Calculated properties

We ran B3LYP-D4/C-PCM on the third transition state in the aqueous cleavage of the Si-N bond of Si(NH2)3-NHSiF3 (a cluster model of silicon nitride) by water (3 further explicit waters, in pure water, associative path; at this point: Si-N breaks) and found that its r(Si–N_leaving) is 2.788 Å and its imaginary frequency (absolute value) is 62 cm⁻¹.
We ran B3LYP-D4/C-PCM on the third transition state in the aqueous cleavage of the Si-N bond of Si(OH)3-NH2 (a cluster model of silicon nitride) by OH⁻ (1 further explicit water, etchant at 1 mol/L, associative path; at this point: H transfer) and found that its r(Si–N_leaving) is 2.046 Å and its imaginary frequency (absolute value) is 871 cm⁻¹.